DFT results

- cesium tetrathioarsenate (Cs3AsS4) (space group No. 62), sulfur vacancy, site 4c at 0.21 0.25 0.75: r2SCAN+rVV10 with HSE06 band edges (remark: further charges may be stable; From another starting structure this defect rearranged the whole cell, so a lower form exists, its energies are upper limits, and its levels may be wrong) transition level above valence band (+2/+1) 0.19 eV, transition level below conduction band (+2/+1) 3.28 eV, transition level above valence band (+1/0) 0.97 eV, transition level below conduction band (+1/0) 2.50 eV
- W(PO4)F(1 1 0) (space group No. 15), terminated by half a layer of W, with F beneath: r2SCAN+U moment within spheres of topmost atoms (W) 1.02 μB
- thallium dihydrogen phosphate (TlH2PO4) (space group No. 14), (1 0 -2) facet, terminated by half a layer of Tl2H, with O beneath, from the bulk band edges: HSE06 electron affinity 1.12 eV
- 3C-silicon carbide (space group No. 216), substitutional tantalum impurity at the silicon site, in the growth that favours it most: r2SCAN with HSE06 band edges (remark: further charges may be stable) formation energy with Fermi level at valence band top (charge +1) 1.59 eV, formation energy with Fermi level at valence band top (charge 0) 3.78 eV
- 1T-TiSe2 (space group P-3m1), dilute Al solute: r2SCAN+rVV10 (remark: it replaces Ti) heat of solution at saturation 0.50 eV, change of volume 0.9 Å³ per solute atom
- ZrTi3Cu2(0 0 1) (space group No. 99), Cu-terminated, with Ti beneath and, on the other side, Zr-terminated, with Ti beneath: r²SCAN mean surface energy 1.79 J/m², mean tensile surface stress averaged over directions 1.5 N/m
- monoclinic silicon arsenide (space group No. 12), substitutional oxygen impurity at the arsenic site, site 4i at 0.33 0 0.33, in the growth that favours it most: r2SCAN+rVV10 with HSE06 band edges formation energy with Fermi level at valence band top (charge +1) 2.46 eV, formation energy with Fermi level at valence band top (charge -1) 3.07 eV
- Ba3ZrSn2O9(01-11) (space group No. 164), Ba3O3-terminated, with ZrSn2O6 beneath, from the bulk band edges: HSE06 electron affinity 0.29 eV